{"formula": "TiGe3O8", "sg": "P2/m", "case": "neutral Ge-site vacancy (site 1 of 2), 48-atom cell", "xc": "r2SCAN", "mean outward shift of the defect site's first shell of neighbours [Å]": 0.117, "largest shift of a host atom [Å]": 0.191}
{"formula": "Zr2PdAu3 intermetallic", "sg": "P4mm", "case": "neutral antisite Zr on the Au sublattice (next to 5 Au and 5 Zr), 24-atom cell", "xc": "r2SCAN", "mean outward shift of the defect site's first shell of neighbours [Å]": 0.031, "largest shift of a host atom [Å]": 0.085}
{"formula": "PtNiAl2", "sg": "I-4m2", "case": "neutral Pt vacancy, 36-atom cell", "xc": "r2SCAN", "mean outward shift of the defect site's first shell of neighbours [Å]": -0.083, "largest shift of a host atom [Å]": 0.246}
{"formula": "Rh2AuIn intermetallic", "sg": "P4/mmm", "case": "neutral Rh-site vacancy, 32-atom cell", "xc": "r2SCAN", "mean outward shift of the defect site's first shell of neighbours [Å]": -0.088, "largest shift of a host atom [Å]": 0.097}
{"formula": "HgCd6S3Te4", "sg": "R3m", "case": "neutral Cd-site vacancy (site 1 of 6), 42-atom cell", "xc": "PBEsol", "mean outward shift of the defect site's first shell of neighbours [Å]": -0.379, "largest shift of a host atom [Å]": 0.383}
{"formula": "titanium chromium nitride TiCrN", "sg": "P4/nmm", "case": "neutral N-site vacancy, 24-atom cell", "xc": "r2SCAN", "mean outward shift of the defect site's first shell of neighbours [Å]": 0.033, "largest shift of a host atom [Å]": 0.097}
{"formula": "Zn5Cd2S6Se", "sg": "R3m", "case": "neutral S-site vacancy (site 1 of 6), 42-atom cell", "xc": "r2SCAN", "mean outward shift of the defect site's first shell of neighbours [Å]": -0.204, "largest shift of a host atom [Å]": 0.603}
{"formula": "Ba2Mg17 intermetallic", "sg": "R-3m", "case": "neutral Ba-site vacancy, 38-atom cell", "xc": "r2SCAN", "mean outward shift of the defect site's first shell of neighbours [Å]": -0.005, "largest shift of a host atom [Å]": 0.092}
{"formula": "Zr4GaAl intermetallic", "sg": "P4/mcc", "case": "neutral antisite Zr on the Al sublattice, 24-atom cell", "xc": "r2SCAN", "mean outward shift of the defect site's first shell of neighbours [Å]": 0.054, "largest shift of a host atom [Å]": 0.075}
{"formula": "IrLaSiP", "sg": "P4/nmm", "case": "neutral antisite Si on the Ir sublattice, 32-atom cell", "xc": "r2SCAN", "mean outward shift of the defect site's first shell of neighbours [Å]": 0.031, "largest shift of a host atom [Å]": 0.048}
{"formula": "Sn3Ge9Si2", "sg": "P1", "case": "neutral Si-site vacancy (site 2 of 2), 28-atom cell", "xc": "r2SCAN", "mean outward shift of the defect site's first shell of neighbours [Å]": -0.394, "largest shift of a host atom [Å]": 1.379}
{"formula": "AuAgCuIn intermetallic", "sg": "P3m1", "case": "neutral Ag-site vacancy, 36-atom cell", "xc": "r2SCAN", "mean outward shift of the defect site's first shell of neighbours [Å]": 0.000}
{"formula": "La3Pt7Ag2 intermetallic", "sg": "C2/m", "case": "neutral La-site vacancy (20-fold site), 36-atom cell", "xc": "r2SCAN", "mean outward shift of the defect site's first shell of neighbours [Å]": -0.050, "largest shift of a host atom [Å]": 0.490}
{"formula": "ZnV4C2S", "sg": "P-6m2", "case": "neutral antisite Zn on the C sublattice, 32-atom cell", "xc": "r2SCAN", "mean outward shift of the defect site's first shell of neighbours [Å]": 0.253, "largest shift of a host atom [Å]": 0.275}
{"formula": "AgZn4 intermetallic", "sg": "C2/m", "case": "neutral Ag-site vacancy, 30-atom cell", "xc": "r2SCAN", "mean outward shift of the defect site's first shell of neighbours [Å]": -0.077, "largest shift of a host atom [Å]": 0.109}
{"formula": "cesium potassium silver antimonide Cs3KAg2Sb2", "sg": "Pm", "case": "neutral antisite K on the Cs sublattice (site 3 of 3), 32-atom cell", "xc": "HSE06", "mean outward shift of the defect site's first shell of neighbours [Å]": -0.054, "largest shift of a host atom [Å]": 0.232}
{"formula": "YRh2Sn intermetallic", "sg": "P4/mmm", "case": "neutral antisite Y on the Sn sublattice, 32-atom cell", "xc": "r2SCAN", "mean outward shift of the defect site's first shell of neighbours [Å]": 0.060, "largest shift of a host atom [Å]": 0.173}
{"formula": "La2AgBi intermetallic", "sg": "P4/mmm", "case": "neutral La-site vacancy, 32-atom cell", "xc": "r2SCAN", "mean outward shift of the defect site's first shell of neighbours [Å]": -0.051, "largest shift of a host atom [Å]": 0.300}
{"formula": "Pd2AuAg2In2 intermetallic", "sg": "C2/m", "case": "neutral antisite Pd on the Au sublattice, 28-atom cell", "xc": "r2SCAN", "mean outward shift of the defect site's first shell of neighbours [Å]": -0.028, "largest shift of a host atom [Å]": 0.069}
{"formula": "Pt4S5Te3", "sg": "Pm", "case": "neutral S-site vacancy (site 5 of 5), 24-atom cell", "xc": "r²SCAN+rVV10", "mean outward shift of the defect site's first shell of neighbours [Å]": 0.047, "largest shift of a host atom [Å]": 0.131}
{"formula": "Sn3GeSi12", "sg": "Cm", "case": "neutral Sn vacancy (next to 3 Si and 1 Sn), 32-atom cell", "xc": "r2SCAN", "mean outward shift of the defect site's first shell of neighbours [Å]": -0.603, "largest shift of a host atom [Å]": 1.965}
{"formula": "TiSi7C8", "sg": "Cm", "case": "neutral C-site vacancy (site 4 of 8), 32-atom cell", "xc": "r2SCAN", "mean outward shift of the defect site's first shell of neighbours [Å]": 0.048, "largest shift of a host atom [Å]": 0.068}
{"formula": "strontium aluminum molybdenum oxide Sr3Al2MoO9", "sg": "P-3m1", "case": "neutral O-site vacancy (next to 1 Al and 1 Mo), 45-atom cell", "xc": "r2SCAN", "mean outward shift of the defect site's first shell of neighbours [Å]": 0.164, "largest shift of a host atom [Å]": 0.274}
{"formula": "IrRhCo2 intermetallic", "sg": "I-4m2", "case": "neutral antisite Co on the Ir sublattice, 36-atom cell", "xc": "r2SCAN", "mean outward shift of the defect site's first shell of neighbours [Å]": -0.034, "largest shift of a host atom [Å]": 0.059}